crystal, space group, functional, field gradient Vzz (Gd) [×10²¹ V/m²], field gradient Vzz (Rh) [×10²¹ V/m²], field gradient's asymmetry (Rh)
GdRh2, "Fd-3m, No. 227", r2SCAN, 0.00, -6.24, 0.00